First-principles data

RaPuS3 (space group Pnma) by r2SCAN+rVV10 => sizes of spin moments (with spin-orbit coupling, Pu) 3.74 μB, net spin moment (with spin-orbit coupling) 3.84 μB per formula unit